We ran r2SCAN on Ga₃Mo₂ in P4/m, No. 83 and found that its formation enthalpy is -0.03 eV atom⁻¹. We ran r2SCAN on FeNi2Ir2 in R-3m and found that its formation enthalpy is 0.05 eV atom⁻¹. When Ti₁₂Zn₅MgO₃₀ in P1, No. 1 is calculated with r2SCAN, the formation enthalpy is -2.95 eV atom⁻¹. We ran r2SCAN on Cu₅Pt₆As in Immm, No. 71 and found that its formation enthalpy is -0.20 eV atom⁻¹. When Bi₆Ba₅TeCl₃₀ in C2, No. 5 is calculated with HSEsol, the formation enthalpy is -1.55 eV atom⁻¹. When CaSr₂F₆ in P3̄m1, No. 164 is calculated with r²SCAN+rVV10, the formation enthalpy is -4.27 eV atom⁻¹. When NbTi₇Mg₃₁CuN₃₂ in P1, No. 1 is calculated with r²SCANh, the formation enthalpy is -1.14 eV atom⁻¹. We ran r2SCAN on Sr5MoO8 in Pnnm and found that its formation enthalpy is -2.80 eV atom⁻¹. When MnCoPtSn in P42/mmc is calculated with r2SCAN, the formation enthalpy is -0.35 eV atom⁻¹. When W₃AlScO₁₂ in P2₁3, No. 198 is calculated with r2SCAN, the formation enthalpy is -2.68 eV atom⁻¹. We ran HSE06 on Ag₂Sr₂SeSF₂ in P4mm, No. 99 and found that its formation enthalpy is -2.17 eV atom⁻¹. When LiIrSn2 in P-3m1 is calculated with r²SCAN+rVV10, the formation enthalpy is -0.26 eV atom⁻¹. When LiTaAl2 in P4/mmm is calculated with r2SCAN, the formation enthalpy is -0.15 eV atom⁻¹. We ran r2SCAN on Nb₂Ti₂SiB₆ in P6̄m2, No. 187 and found that its formation enthalpy is -0.90 eV atom⁻¹. We ran r²SCAN+rVV10 on ordered W₁.₅Mo₁.₅Te₄ in R3, No. 146 and found that its formation enthalpy is -0.18 eV atom⁻¹. We ran r2SCAN on Hf2W3C5 in P63/mmc and found that its formation enthalpy is -0.46 eV atom⁻¹.